Calculated properties

At the r2SCAN with HSE06 band edges level, crystalline Ru<sub>3</sub>Al deposited on a-HfO<sub>2</sub>, with 7 O/nm² at the interface (remark: a learned potential made the glass; doubtful) shows a hole barrier of 3.14 eV.

At the r2SCAN with HSE06 band edges level, largely disordered AuSc deposited on a-HfO<sub>2</sub>, with 4.5 O/nm² at the interface (remark: a learned potential made the glass; doubtful) shows a hole barrier of 4.63 eV.